First-principles data

According to ωB97M-V//ωB97X-D3(BJ), the gas-phase reaction e + GeCl3(OCH2CF3) → GeCl3 + OCH2CF3⁺ + 2e with rearrangement of the cation (remark: not checked against measurements) has a thermochemical reaction threshold ΔE(0 K) of 11.40 eV. According to r2SCAN-D4//ωB97X-D3(BJ), the gas-phase ion-pair formation e⁻ + MoFCl3 → MoCl3⁺ + F⁻ + e⁻ (remark: not checked against measurements) has a thermochemical reaction threshold ΔE(0 K) of 10.35 eV.